Task: estimate the r2SCAN ΔSCF on r2SCAN+rVV10 geometries result for a surface O atom (bonded to 2 Si; 1.6 Å below the surface's top heavy atom; one of 14 alike) of am-SiO₂ with a surface concentration of 4.1 Si-CH₃ moieties per nm² (remark: its lab check passed, but had no case like this; one small patch, and a learned potential made the glass).
Answer: O 1s core ionization energy (vacuum-level reference, calibrated using one measured peak) 537.11 eV, binding energy offset of the oxygen 1s photoemission peak from the substrate's own peak -0.23 eV, O 1s CLS in the initial-state approximation, relative to the substrate peak -0.17 eV and final-state (screening) contribution to the O 1s binding energy shift from the substrate line -0.06 eV

Task: estimate the r2SCAN-D4//ωB97X-D3(BJ) result for the gas-phase dissociative electron attachment e⁻ + RuCp(allyl) → Ru(allyl) + Cp⁻ (remark: not checked against measurements).
Answer: thermochemical threshold Eth(0 K) 2.63 eV

Task: estimate the r²SCAN result for a Ga atom (bonded to 4 O; 3.16 Å from the defect) at an O vacancy holding two H (charge 0; as two H on metals; the missing O was bonded to 2 Ga and 1 Zn; nearest metals Ga at 1.8 Å, Zn at 2.0 Å, Zn at 2.5 Å, Zn at 2.6 Å and Zn at 3.5 Å) in Ga-Zn-O in the amorphous phase (Ga:Zn at. ratio 1:2) (remark: not checked against measurements; a learned potential made the glass; includes a lasting rearrangement of the glass; with the core hole its sign may differ).
Answer: initial-state Ga 1s core-level binding energy shift relative to the Ga average in the defect-free film 0.02 eV and change in the atom's initial-state Ga 1s binding energy on introducing the defect -0.17 eV

Task: estimate the transition-state theory on rev-vdW-DF2//r2SCAN+rVV10 result for the etch step *AlCl2 + *Cl → AlCl3(g) (the Al is an adatom, and takes Cl from the terrace) on Al(111) with a terrace Cl density of 3.6 per nm² (1.10 nm² surface cell) (remark: not checked against measurements; the products lie above the transition state).
Answer: log10[k(25 °C)/s⁻¹] for crossing the barrier 11.4, log10[k(250 °C)/s⁻¹] for crossing the barrier 11.9 and log10[k(600 °C)/s⁻¹] for crossing the barrier 12.1

Task: estimate the HSE06+rVV10 on r2SCAN+rVV10 geometries result for one Hf atom on free-standing monolayer 1T-PtSe2 with one Pt vacancy (remark: the same calculation in r2SCAN+rVV10 missed its lab check; may not be converged; the atom pulls one of the sheet's from its place; a much deeper state that heals the lattice may be missing).
Answer: maximum binding energy over all sites, relative to the free atom (positive = bound) 13.26 eV

Q: What does PBE0-D3(BJ)/SMD//B3LYP-D4 give for aqueous Ga-N scission with HCl as the etching species (Ga(OH)₂(H₂O)-NH₂ cluster for GaN) (3 additional explicit water molecules, 1 M preassociated etchant, incoming ligand binds to the metal first) (remark: this method missed its lab check; includes the metal's uptake of water; the metal may hold too few waters)?
A: The G_rel of the reactant complex (RC) at 25 °C, with the infinitely separated reactants set to zero is -22.5 kJ/mol, the ΔG‡(TS1) vs. separated reactants (Ga–Cl formation, 25 °C) is -12.0 kJ/mol, the ΔG(separated reactants → intermediate) at 25 °C, with the bond still intact and a new ligand other than water on the metal is -34.7 kJ/mol, the G(TS2) − G(separated reactants) for the Ga–N bond-breaking step at 25 °C is 8.2 kJ/mol and the ΔG of the product complex vs. separated reactants (25 °C) is -40.4 kJ/mol.

Task: estimate the B2GP-PLYP-D3(BJ)//ωB97X-D3(BJ) result for the dissociative attachment process e + GeHI₃ → H⁻ + GeI₃ in the gas phase (remark: not checked against measurements).
Answer: thermochemical threshold Eth(0 K) 2.36 eV

Task: estimate the scalar-relativistic ωB97M-V result for an isolated Ne⁰–La⁰ atom pair (lowest-energy state found, with respect to the isolated atoms) (remark: not checked against measurements).
Answer: interaction potential at an internuclear distance of 0.5 Å 1050.7 eV, interaction potential at an internuclear distance of 0.6 Å 615.8 eV, interaction potential at an internuclear distance of 0.7 Å 375.3 eV, interaction potential at an internuclear distance of 0.8 Å 227.1 eV, interaction potential at an internuclear distance of 0.9 Å 139.1 eV and interaction potential at an internuclear distance of 1 Å 87.85 eV